CaZnSbH in R3m, (11-20) surface, 8.6 Å film
functional: BLYP+D3(BJ)
electron affinity: 2.47 eV

CuNb2O6 in P-1, triclinic, (100) surface plane, film 7.3 angstroms in thickness
functional: r²SCAN+D3(BJ)
remark: not the ground state
electron affinity: 5.36 eV

Mg2AgGaS4 in I-42m, tetragonal, (100) surface plane, film 11.4 angstroms in thickness
functional: r2SCAN
electron affinity: 4.59 eV

LaSbP2 in Cm, (010) surface, 7.9 Å film
functional: HSE06
electron affinity: 4.35 eV

Cd2ZnS2Te in Imm2, orthorhombic, (010) surface plane, film 8.4 angstroms in thickness
functional: PBEsol
electron affinity: 4.18 eV

InGa2P2Sb in Imm2, orthorhombic, (010) surface plane, film 8.2 angstroms in thickness
functional: HSE06
electron affinity: 3.85 eV

CoIn2 in I4/mcm, tetragonal, (101) surface plane, film 4.2 angstroms in thickness
functional: HSE06
electron affinity: 3.80 eV

Rb2O in R-3m, rhombohedral, (11-20) surface plane, film 4.2 angstroms in thickness
functional: MGGAC
remark: doubtful: the cells may differ in a second way, such as a distortion that only some of them made, so their differences needn't come from the stated change
electron affinity: 1.00 eV

TiSnPtSe6 in P312, trigonal, free-standing 2D crystal, N = 4 layers
functional: r²SCAN+rVV10
electron affinity: 5.49 eV

Rb2NaRhBr6, (10-10) surface slab, ≈13-Å-thick layer with the outermost Rb substituted by Cs, indices in the ordered crystal's lattice basis
functional: PBEsol
electron affinity: 3.47 eV

SnGe2 in Cmcm, orthorhombic, (110) surface plane, H-terminated 8.2 Å slab
functional: r²SCAN+SOC
electron affinity: 3.51 eV

Na2TiO3 in C2/c, monoclinic, (001) surface plane, film 5.0 angstroms in thickness
functional: HSE12s
electron affinity: 1.00 eV

InAuZrTe3 in P21/m, monoclinic, (010) surface plane, film 8.1 angstroms in thickness
functional: HISS
electron affinity: 4.30 eV

Mg2RuH6 in Fm-3m, cubic, (111) surface plane, film 3.8 angstroms in thickness
functional: vdW-DF-C09
electron affinity: 1.85 eV

Mo2SeS3 in Pm, sheet, 2 layers
functional: rev-vdW-DF2
remark: doubtful
electron affinity: 4.82 eV

ThOHCl in R-3m, rhombohedral, free-standing 2D crystal, thickness 1 layer
functional: HISS
electron affinity: 3.08 eV

TiWO5 in Cm, monoclinic, (010) surface plane, film 7.6 angstroms in thickness
functional: HISS
electron affinity: 4.27 eV

CuMnBiSe3 in P21/m, monoclinic, (010) surface plane, film 3.9 angstroms in thickness
functional: r2SCAN
remark: not the ground state
electron affinity: 4.23 eV

LuBiO3 in Pnma, orthorhombic, (100) surface plane, film 6.1 angstroms in thickness
functional: r2SCAN
electron affinity: 2.74 eV

beta-KBH4, (100) surface plane, film 4.6 angstroms in thickness
functional: LAK
electron affinity: 0.87 eV

Zn4SSe2Te in R3m, rhombohedral, (11-20) surface plane, film 10.0 angstroms in thickness
functional: HSE06
electron affinity: 3.43 eV

CaAlSiH in P3m1, (11-20) surface, 6.2 Å film
functional: HSE06
electron affinity: 3.61 eV

GeP in R3m, rhombohedral, free-standing 2D crystal, N = 2 layers
functional: PBEsol+D3
remark: doubtful
electron affinity: 4.58 eV

Ca2Au2AsSb in P3m1, trigonal, (11-20) surface plane, film 6.8 angstroms in thickness
functional: MVS
electron affinity: 3.05 eV

HfTiSnS6 in Cm, monoclinic, free-standing 2D crystal, N = 2 layers
functional: LDA
remark: doubtful
electron affinity: 6.04 eV

double perovskite Sr2YSbO6, (010) surface plane, film 11.7 angstroms in thickness
functional: SG4
electron affinity: 3.04 eV

Ba4Bi2O in I4mm, tetragonal, (100) surface plane, film 10.4 angstroms in thickness
functional: PBEsol+D3(BJ)
electron affinity: 0.94 eV

Ca2PF in Pmmn, orthorhombic, (010) surface plane, film 4.2 angstroms in thickness
functional: HSE06
electron affinity: 1.76 eV

Pd3V2S8, P substituting for S (3-fold site) in a sheet, 3.12% P
functional: PBEsol
remark: doubtful
electron affinity: 5.59 eV

MgPb2S2Se in P-3m1, trigonal, (11-20) surface plane, film 8.1 angstroms in thickness
functional: PBEsol
electron affinity: 3.41 eV

BaCaZnAs2 in Cmc21, orthorhombic, (110) surface plane, film 16.7 angstroms in thickness
functional: PBEsol
electron affinity: 2.07 eV

trigonal Na3InCl6 in P-31c, (0001) surface, 12.4 Å film
functional: r2SCAN
electron affinity: 4.17 eV